Computed values

ωB97X-D3(BJ) predicts that the gas-phase reaction of the precursor Rh(hfac)(CO)2 with the co-reactant HI, giving RhH(hfac)I(CO)2 by oxidative addition (hfac: hexafluoroacetylacetonate) has a ΔS‡(298 K, 1 bar) relative to separated reactants on the singlet surface of -152.7 J/(mol K) and a ZPE contribution to ΔH‡ relative to the separated reactants on the singlet surface of 2.1 kJ/mol.
ωB97X-D3(BJ) gives the gas-phase reaction between SiBr4 and GeH3 yielding SiBr3 and GeH3Br by abstraction an activation entropy ΔS‡ at 298 K and 1 bar for the doublet pathway from isolated reactants of -128.3 J/(mol K) and a ΔE_ZPE (doublet TS minus separated reactants) of 4.0 kJ/mol.
ωB97X-D3(BJ) gives the gas-phase reaction MoClF3 + HF → MoF4 + HCl a standard entropy of activation at 298 K (p° = 1 bar) on the triplet surface with respect to infinitely separated reactants of -141.4 J/(mol K) and a zero-point component of ΔH‡ for the S = 1 pathway vs. separated reactants of 1.5 kJ/mol.
ωB97X-D3(BJ) predicts that the gas-phase reaction MoI4 + HCOOH → Mo(HCOO)I3 + HI has a standard entropy of activation at 298 K (p° = 1 bar) on the triplet surface with respect to infinitely separated reactants of -155.8 J/(mol K) and a zero-point component of ΔH‡ for the S = 1 pathway vs. separated reactants of -11.1 kJ/mol.
ωB97X-D3(BJ) predicts that the gas-phase protonolysis WOF4 + CH3CH(CH3)OH → WO(CH3CH(CH3)O)F3 + HF has a ΔS‡(298 K, 1 bar) relative to separated reactants on the singlet surface of -177.2 J/(mol K) and a ZPE contribution to ΔH‡ relative to the separated reactants on the singlet surface of -4.9 kJ/mol.
ωB97X-D3(BJ) predicts that the gas-phase reaction Si(OCH3)4 + CH3CH2OH → Si(OCH2CH3)(OCH3)3 + CH3OH has a ΔS‡(298 K, 1 bar) relative to separated reactants on the singlet surface of -202.7 J/(mol K) and a ZPE contribution to ΔH‡ relative to the separated reactants on the singlet surface of 0.2 kJ/mol.
ωB97X-D3(BJ) predicts that the gas-phase formation of InHF2 and SiF(CH3)3 from InF3 and SiH(CH3)3 via ligand exchange has a ΔS‡(298 K, 1 bar) relative to separated reactants on the singlet surface of -162.6 J/(mol K) and a ZPE contribution to ΔH‡ relative to the separated reactants on the singlet surface of 2.0 kJ/mol.
ωB97X-D3(BJ) predicts that the gas-phase oxidative addition RhCp + HF → RhHCpF has a ΔS‡(298 K, 1 bar) relative to separated reactants on the singlet surface of -130.6 J/(mol K) and a ZPE contribution to ΔH‡ relative to the separated reactants on the singlet surface of -2.8 kJ/mol.
ωB97X-D3(BJ) predicts that the gas-phase formation of Si(CH2CH3)4 and Zn(C2H5)(CH3) from Si(CH2CH3)3(CH3) and Zn(C2H5)2 via ligand exchange has a ΔS‡(298 K, 1 bar) relative to separated reactants on the singlet surface of -224.6 J/(mol K) and a ZPE contribution to ΔH‡ relative to the separated reactants on the singlet surface of 7.0 kJ/mol.
ωB97X-D3(BJ) gives the gas-phase reaction MoO(OH)3Cl + H2O → MoO(OH)4 + HCl a ΔS‡(298 K, 1 bar) relative to separated reactants on the singlet surface of -158.6 J/(mol K) and a ZPE contribution to ΔH‡ relative to the separated reactants on the singlet surface of 0.2 kJ/mol.
ωB97X-D3(BJ) predicts that the gas-phase silylation Ni(dmap)2 + Si2H6 → Ni(SiH3)(dmap) + SiH3OCH(CH2N(CH3)2)(CH3) (dmap: 1-dimethylamino-2-propoxide) (remark: spin-contaminated) has a ΔS‡(298 K, 1 bar) relative to separated reactants on the singlet surface of -189.8 J/(mol K) and a ZPE contribution to ΔH‡ relative to the separated reactants on the singlet surface of 9.5 kJ/mol.
ωB97X-D3(BJ) gives the gas-phase protolysis SiFI3 + HI → SiI4 + HF a ΔS‡(298 K, 1 bar) relative to separated reactants on the singlet surface of -141.3 J/(mol K) and a ZPE contribution to ΔH‡ relative to the separated reactants on the singlet surface of 4.0 kJ/mol.
ωB97X-D3(BJ) predicts that the gas-phase reaction W(NH2)Cl5 + NH3 → W(NH2)2Cl4 + HCl has a ΔS‡(298 K, 1 bar) relative to separated reactants on the singlet surface of -161.9 J/(mol K) and a ZPE contribution to ΔH‡ relative to the separated reactants on the singlet surface of -0.7 kJ/mol.
ωB97X-D3(BJ) gives the protolysis reaction HfCl4(g) + (CH3)2NNH2(g) → Hf(CH3N(CH3)NH)Cl3(g) + HCl(g) a ΔS‡(298 K, 1 bar) relative to separated reactants on the singlet surface of -171.3 J/(mol K) and a ZPE contribution to ΔH‡ relative to the separated reactants on the singlet surface of -7.3 kJ/mol.
ωB97X-D3(BJ) gives the gas-phase abstraction Nb(CH3)3Cl2 + NH2 → Nb(CH2)(CH3)2Cl2 + NH3 an activation entropy ΔS‡ at 298 K and 1 bar for the doublet pathway from isolated reactants of -130.1 J/(mol K) and a ΔE_ZPE (doublet TS minus separated reactants) of -0.5 kJ/mol.
ωB97X-D3(BJ) gives the gas-phase reaction W(CH3)6 + CH3OH → W(CH3O)(CH3)5 + CH4 a ΔS‡(298 K, 1 bar) relative to separated reactants on the singlet surface of -191.8 J/(mol K) and a ZPE contribution to ΔH‡ relative to the separated reactants on the singlet surface of 2.1 kJ/mol.